At the r2SCAN with HSE06 band edges level, an As interstitial in α-quartz GeO₂ in P3₁21, #152 (remark: a lower state may be missing; an unsure finite-size correction; the host's gap may be too narrow; the carriers probably lie mostly on the host's atoms) shows a (+3/+1) defect level above the top of the valence band of 2.59 eV and a (+3/+1) defect level below the bottom of the conduction band of 2.89 eV.
At the r2SCAN ΔSCF on r2SCAN+rVV10 geometries level, a Si atom (in C3H9Si; bonded to 3 C, and to 2 Cu of the surface) of the adsorbed product of the step SiMe3(NMe2) → SiMe3* + NMe2* on adsorbate-free Cu(111) (coverage 1.14 per nm²) (remark: its lab check passed, but had no case like this; the product may have lower forms) shows a Si 2p3/2 core-level binding energy (CLBE, Fermi-level reference, aligned to one measured peak) of 99.53 eV.
According to r2SCAN+rVV10, the coincidence interface of Al3Sc(111) with Ta-terminated WC-type TaN(0001) (matched at 1:4 surface cells, rotated by 0°, TaN strained by -1.6% and -1.6%) (remark: the same calculation in r2SCAN missed its lab check; an idealized interface) has an interfacial work of adhesion of 4.82 J m-2.
According to binary-encounter-Bethe (BEB) theory on Hartree-Fock orbitals with an ωB97M-V threshold, gaseous OsCl4 (name: osmium tetrachloride) (remark: not checked against measurements; Hartree-Fock's electronic state may differ from DFT's; a ground state's spin is unsure) has a total electron ionization cross section at 100 eV of 15.8 Å², a total electron ionization cross section at 200 eV of 12.4 Å², a total electron ionization cross section at 500 eV of 7.25 Å² and a total electron ionization cross section at 1000 eV of 4.38 Å².
At the DFT (PBEsol) level, P42/nmc HfO₂ containing 3.12 cation% La, 3.12 cation% Sc and compensating vacancies on 1.56% of O sites (stress-free, one quasi-random Hf30LaScO63 cell) (remark: the same calculation in r2SCAN+rVV10 missed its lab check; the tetragonal cell is distorted, and is tetragonal only on average) shows an orientationally averaged static dielectric constant, clamped cell of 32.4, a smallest principal static relative permittivity, strain-clamped of 24.9, an intermediate principal value of the clamped static dielectric tensor of 33.9 and a largest principal static εr at constant strain of 38.4.
At the DFT (r2SCAN) level, wurtzite AlN with B on 16.7% of the cation sites, with the dopants filling whole columns along c (stress-free, Al40B8N48 cell, single domain) (remark: not checked against measurements) shows an elastic stiffness C11 of 441 GPa, an elastic stiffness C12 of 148 GPa, an elastic stiffness C13 of 120 GPa, an elastic stiffness C33 of 387 GPa and an elastic stiffness C44 of 140 GPa.
According to ωB97M-V//ωB97X-D3(BJ), the gas-phase dissociation ZrMe4⁺ → ZrMe3⁺ + CH3 (remark: not checked against measurements) has an energy of dissociation at 0 K of 0.89 eV.
According to rev-vdW-DF2//r2SCAN+rVV10, the etch step (*O)2SiF2 + HF(g) + H2O(g) → (*O)SiF3 + *OH + H2O(g) (HF breaking the Si-O back bond, with H2O as the proton's relay) on hydroxylated α-quartz SiO₂(0001) with 9.7 geminal silanols per nm² (1.44 nm² cell) (remark: r2SCAN+rVV10 missed its lab check on barriers; a higher saddle may lie on the way; a lower path may exist; the saddle covers only a later part of the step; the saddle covers only part of the step) has a reverse reaction barrier with the products still adsorbed of 0.51 eV.
At the DD-PBE0 level, O-site N in amorphous Ga-Zn mixed oxide ([Ga]:[Zn] = 5:1) (at an O site originally bonded to Ga at 1.85 Å, Ga at 1.85 Å, Ga at 1.89 Å, Fermi level at the conduction band minimum, against ½N2 and ½O2) (remark: a learned potential made the glass; not checked against measurements, and a related check on crystals missed; one site in one model) shows a formation energy in charge state +1 of 5.96 eV and a formation energy in charge state -1 of 2.45 eV.
At the HISS level, an interstitial O2 molecule in amorphous In-Zn oxide (In:Zn = 2:1) (at a site beside a void where it rests at charge 0 as a triplet O2 molecule, with O bonded to no metal, and O bonded to In at 2.56 Å) (remark: a learned potential made the glass; not checked against measurements, and a related check on crystals missed; one site in one model) shows a correlation energy U of -0.17 eV.
According to harmonic transition-state theory on optB88-vdW//rev-vdW-DF2, CH₂CH* + O* -> C₂H₂* + OH* on Rh (211) (remark: the same calculation in rev-vdW-DF2 missed its lab check on barriers) has a log10 of the site-normalized forward rate constant in s⁻¹ at unit coverages, 200 °C of 1.0, a log10 of the site-normalized forward rate constant in s⁻¹ at unit coverages, 300 °C of 3.0, a log10 of the site-normalized forward rate constant in s⁻¹ at unit coverages, 400 °C of 4.4 and a base-10 logarithm of the per-site reverse rate constant in s⁻¹ at 300 °C and unit coverages of -1.1.
According to rev-vdW-DF2//r2SCAN+rVV10, the reaction OH* + CF3COOH → O2CCF3* + H2O (surface group's replacement) on hydroxylated m-HfO₂(1̄11) (2.3 terminal OH nm⁻², 2.3 bridging OH nm⁻²) (1.31 nm² cell) (remark: not checked against measurements; a barrierless path may exist; a higher saddle may lie on the way; the saddle covers only a later part of the step; the saddle may be that of another motion) has an Ea from the start of the path of 0.02 eV, a transition state energy with respect to the isolated reactants of -1.56 eV, a reverse activation barrier measured from the adsorbed final state of 0.32 eV and an energetic span of the reaction path, desorption included (largest rise from any state to a later one) of 1.09 eV.
At the r2SCAN+rVV10 level, tetragonal (P42/nmc) ZrO2 (clamped to the polar phase's (001) plane at 0% biaxial strain, in its own lowest orientation) shows a Q_Bader(Zr), mean of 2.69 e and a Q_Bader(O), mean of -1.35 e.
At the transition-state theory on r2SCAN+rVV10 level, the reaction MoO2Cl2 → MoO2Cl* + Cl* at a full inhibitor layer of butanal (bound by butanal → C4H7O* + ½ H2; 4.0 per nm²), less one molecule per cell, on clean tungsten (110) surface (1.48 nm² cell, gas at 10 Pa) (remark: not checked against measurements; an unconfirmed saddle; the product can fall back, so it assumes a further step that takes 1 s; with estimated vibrations) shows a log10(net TOF / s⁻¹) at 250 °C, without competing reactions of -0.3, a log10(net TOF / s⁻¹) at 400 °C, without competing reactions of -0.2 and a log10(net TOF / s⁻¹) at 550 °C, without competing reactions of -0.2.
According to rev-vdW-DF2, H loss from cyclo[C(CH₂CH₂)CH(O)CHCHCHCH]* to the surface, giving cyclo[C(CHCH₂)CH(O)CHCHCHCH]* + H*, on Ru(101̄5) (remark: not checked against measurements) has a surface reaction energy ΔE, each adsorbate in its own cell of -0.61 eV.
According to rev-vdW-DF2, SiOH* on Mo(111) has a closest O(ads)–Mo(surf) contact of 2.24 Å, a closest Si(ads)–Mo(surf) contact of 2.52 Å, an O–H bond distance in the adsorbate of 0.98 Å and an O–Si bond distance in the adsorbate of 1.82 Å.
According to r2SCAN+rVV10 on rescaled rev-vdW-DF2 geometries, Sb in place of one Ni atom 0.2 Å below the Al/Ni-terminated NiAl(110) surface (Sb relaxes off the site) (remark: the same calculation in rev-vdW-DF2 missed its lab check on pure metals) has a substitution energy ΔE_sub (Sb source: SbH₃ gas minus 3/2 H₂, Ni sink: bulk ferromagnetic Ni) of -1.39 eV and a ΔE_seg (this site minus the equivalent site at 4.2 Å depth) of -4.41 eV.
At the r2SCAN+rVV10 level, the reaction Hf-O + H2O → Hf-OH + H-O of one molecule with one Hf-O bond in Hf₂Si₂O₅N₂ (amorphous) (at one 2.21 Å bond picked for a low transition state, with the attacked Hf bonded to 6 O, and the leaving O to 3 Hf at angles of 99° and 137° to the bond) (remark: a learned potential made the glass; other bonds change too) shows a ΔZPE of the pre-reaction complex (vs. free molecule + bare glass) of 0.10 eV.
According to LAK ΔSCF on r2SCAN geometries, an In atom (neighbours O at 2.12, 2.15, 2.19, 2.20 and 2.35 Å; H at 1.97 Å; nearest metal Ga at 3.02 Å; 1.97 Å from the defect) at an O vacancy holding two H (charge 0; as two H on metals; the missing O was bonded to 1 In and 2 Ga; nearest metals Ga at 1.9 Å, In at 2.4 Å, In at 3.1 Å, Ga at 3.3 Å and Ga at 3.4 Å) in amorphous oxide of In and Ga in the atomic ratio 1:2 (remark: not checked against measurements; a learned potential made the glass; includes a lasting rearrangement of the glass) has an In 3d binding energy relative to the average for indium in the defect-free film of -0.51 eV.
According to DFT (r2SCAN), a Zn atom (bonded to 4 O; to 5 O without the defect; 2.24 Å from the defect) at an O vacancy (charge 0; the missing O was bonded to 1 In and 3 Zn; nearest metals In at 1.5 Å, Zn at 2.0 Å, Zn at 2.1 Å, Zn at 2.2 Å and Ga at 3.9 Å) in a-InGaZnO₄ (remark: not checked against measurements; a learned potential made the glass; with the core hole its sign may differ) has an initial-state contribution to the Zn 1s binding energy shift from the average over Zn atoms in the defect-free film of 0.54 eV and an initial-state Zn 1s core-level shift (CLS) from the same atom's binding energy in the pristine structure of 0.61 eV.
At the optB88-vdW//rev-vdW-DF2 level, the reaction Si3H8* → SiH3SiHSiH3* + H* on Si-terminated CoSi2(111) precovered with 6.3 CH2CHCH2 per nm² (1.12 nm² cell) (remark: not checked against measurements; the surface itself rearranges; an adsorbed state may be short-lived; the search may have missed a lower arrangement of the layer) shows a surface reaction energy ΔE, each adsorbate in its own cell of 1.25 eV.
According to DD-PBE0 on HSE06 geometries, Sb on Si's site next to a vacancy of Si in diamond cubic Si in Fd-3m (charge 0, spin 1/2, about Cs symmetry, nucleus: Si with 4 Si at 2.34 to 2.38 Å, 5.92 Å from the atom with the most spin, mean of 2 alike) (remark: the ground state is unsure; the isotropic part lacks core polarization) has a ²⁹Si a_iso of -10.9 MHz and a ²⁹Si anisotropic hyperfine parameter b (with A∥ = a + 2b) of -2.85 MHz.
At the a mean-field microkinetic model on r2SCAN+rVV10//rev-vdW-DF2 (worse than guessing on published processes) level, thermal atomic layer deposition of Ir on Ir(111) from IrCl(CO)₃ and O₃, with IrCl(CO)₃ dosed first (doses: 10 Pa for 2 s then 100 Pa for 10 s, with 5 s purges) (remark: this model missed its lab check; the model has no sink for the precursor's carbon, so any that stays limits growth; saturation is unsure, as dense layers rebuild the surface; no growth of Ir, with solid IrO2 favoured; that may be false, as this functional puts deposition too far uphill; not yet steady) shows a net Ir GPC at 100 °C of 0.00 atoms/nm².
At the r2SCAN+rVV10 level, CF₃COOH adsorbed on amorphous Si₃N₄ with 4.3 NH₂ and 4.3 NH per nm² (coverage 0.86 per nm², intact) (remark: one small patch, and a learned potential made the glass; the surface is metastable, as it has a lower form; at best metastable, as a reacted form is lower in r2SCAN+rVV10) shows a surface preparation energy (distortion to the adsorption geometry) of 0.16 eV, an adsorbate deformation energy of 0.28 eV, an interaction energy between the deformed adsorbate and the deformed surface of -1.48 eV and a nonlocal dispersion contribution to the adsorption energy of -0.25 eV.